compound; case; functional; remark; result
bare Ru(0001); Si atom (bonded to 3 H and N) of intact adsorbed SiH3(NiPr2), coverage 0.99 per nm²; r2SCAN+rVV10; at best metastable, as a reacted form is lower; "shortest bond length Si-H 1.48 Å; longest bond length Si-H 1.49 Å; bond length Si-N 1.74 Å; height above the adsorbate-free surface's top heavy atom 4.6 Å"
bare monoclinic ZrO2(-111); "Si atom (in SiH3; bonded to 3 H, and to 2 Zr of the surface) of reacted Si2H6 (split into SiH3 (on O) and SiH3 (on Zr)), coverage 0.75 per nm²"; r2SCAN+rVV10; other products may be lower; "shortest bond length Si-H 1.50 Å; longest bond length Si-H 1.56 Å; shortest bond length Si-Zr (to the surface) 2.85 Å; longest bond length Si-Zr (to the surface) 3.20 Å; height above the adsorbate-free surface's top heavy atom 1.4 Å"